monoclinic CsGd(NH2)4 (Cc)
functional: HSE06 hybrid DFT
computed E_g: 3.97 eV